Computed values

MS-B86bl gives neutral interstitial Li in F6HgLiRb (space group P312) (27-atom cell) a mean density of states in a window of roughly ±0.4 eV centred on E_F of 0.453 states/eV per atom.
r2SCAN+D3(BJ) predicts that a Te atom occupying an I lattice site in Bi2ClISe2 (space group P3m1) (1 in 4) has a net magnetic moment of the simulation cell (spin only) of 1 μ_B and a maximum local spin moment of 0.321 μ_B.
DFT-PBEsol predicts that a neutral Si vacancy (site 4 of 4) in Co5Ni3Si4 (space group Pm) (24-atom cell, from the pure elements) has a ΔE_f of 3.5 eV.
DFT-PBEsol gives neutral Nb on the Ta site (14-fold site) in Nb3Ta4W (space group P4/mmm) (32-atom cell) a mean density of states in a window of roughly ±0.4 eV centred on E_F of 1.231 states/eV per atom.